DFT results

Within transition-state theory on HSE06-D3(BJ)//r2SCAN+rVV10, the reaction O-[C4H12NSi]* + WF6 → O-WF5* + [C4H12NSi]F at a full inhibitor layer of bis(dimethylamino)dimethylsilane (bound by SiMe2(NMe2)2 + H* → SiC4H12N* + C2H7N; 2.1 per nm²), less one molecule per cell, on amorphous SiO2 film surface with an areal OH density of 4.1/nm² (1.45 nm² periodic slab, gas held at 10 Pa) (remark: not checked against measurements; one patch of a glass that a learned potential made; the reference layer relaxed to a lower form; the slab has a lower form; with estimated vibrations) is found to have a log10 of the forward rate constant from the adsorbed state (s⁻¹) at 400 °C of -5.6.

The reaction [C2H5O]* + Hf(NEtMe)4 → NEtMe* + [C2H5O]Hf(NEtMe)3 (Hf(NEtMe)4 = tetrakis(ethylmethylamido)hafnium) at a full inhibitor layer of ethanol (bound by EtOH → C2H5O* + ½ H2; 6.7 per nm²), less one molecule per cell, on clean W(110) surface (1.48 nm² periodic slab, gas held at 10 Pa) was studied in transition-state theory on rev-vdW-DF2//r2SCAN+rVV10 (remark: not checked against measurements; an inhibitor lifts off the surface, over an unknown barrier; from a constrained structure, not a true saddle; the reference layer relaxed to a lower form; with estimated vibrations), where its log10 of the forward rate constant from the adsorbed state (s⁻¹) at 250 °C equals -22.8.

The reaction BuNH2 → C4H10N* + H* (by N-H scission; BuNH2 = butylamine) on amorphous HfO2 film surface with an areal OH density of 6.7/nm² (1.19 nm² periodic slab, gas held at 10 Pa) was studied in transition-state theory on HSE06-D3(BJ)//r2SCAN+rVV10 (remark: r2SCAN+rVV10 missed its lab check on sticking probabilities; a lower path may exist; one patch of a glass that a learned potential made; with estimated vibrations), where its log10 of the forward rate constant from the adsorbed state (s⁻¹) at 250 °C equals 1.3.

The reaction N-H* + RuO4 → N-RuO3(OH)* on β-phase Si3N4 (0001) facet with areal densities [Si-H] = 6.0 nm⁻² and [NH] = 6.0 nm⁻² (1.50 nm² periodic slab, gas held at 10 Pa) was studied in transition-state theory on optB88-vdW//r2SCAN+rVV10 (remark: r2SCAN+rVV10 missed its lab check on sticking probabilities; an electron probably moves on adsorption; with estimated vibrations), where its log10 of the forward rate constant from the adsorbed state (s⁻¹) at 250 °C equals -3.5.

Within transition-state theory on ωB97M-V//r2SCAN+rVV10, the reaction O-[C4H12NSi]* + Ru(EtCp)2 → O-Ru(EtCp)* + [C4H12NSi]EtCp (Ru(EtCp)2 = bis(ethylcyclopentadienyl)ruthenium) at a full inhibitor layer of bis(dimethylamino)dimethylsilane (bound by SiMe2(NMe2)2 + H* → SiC4H12N* + C2H7N; 1.8 per nm²) on amorphous Al2O3 film surface with an areal OH density of 7.2/nm² (1.11 nm² periodic slab, gas held at 10 Pa) (remark: not checked against measurements; from a constrained structure, not a true saddle; one patch of a glass that a learned potential made; the slab has a lower form; with estimated vibrations) is found to have a log10 of the forward rate constant from the adsorbed state (s⁻¹) at 250 °C of -48.2.

Within transition-state theory on rev-vdW-DF2//r2SCAN+rVV10, the reaction MoCl5 → MoCl5* (between the inhibitors) at a full inhibitor layer of acetylacetone (enol) (bound by Hacac → C5H7O2* + ½ H2; 2.5 per nm²) on clean Ru(0001) surface (1.57 nm² periodic slab, gas held at 10 Pa) (remark: not checked against measurements; from a constrained structure, not a true saddle; the adsorbed precursor is ionized, so this holds only at about one per cell; the inhibitors move aside, over an unknown barrier; the top may be a constrained point on the way into the layer; with estimated vibrations) is found to have a log10 of the forward rate constant from the adsorbed state (s⁻¹) at 400 °C of 6.8.